Computed values

At the r²SCAN level, a Ga dangling bond (backed by three N) with added F near the interface of SiO2 on the polar faces of Al0.25Ga0.75N (0.6 Å into the Al0.25Ga0.75N from interface 1, the metal face, (0001), of Al0.25Ga0.75N against SiO2) (remark: one site in one model; the site was built around H, so may be tight; a lower structure may be missing; the passivant also bonds to other atoms; not checked against measurements) shows an energy required to remove the F atom to a free neutral atom at fixed defect charge 0 of 5.55 eV, a fluorine binding energy referenced to the free atom (Fermi energy at the Al<sub>0.25</sub>Ga<sub>0.75</sub>N valence-band maximum, positive if favourable) of 3.17 eV, a binding energy relative to an isolated F atom with the Fermi level at midgap of Al<sub>0.25</sub>Ga<sub>0.75</sub>N (positive = bound) of 4.62 eV and a binding energy relative to an isolated F atom with the Fermi level at the conduction band minimum of Al<sub>0.25</sub>Ga<sub>0.75</sub>N (positive = bound) of 5.55 eV.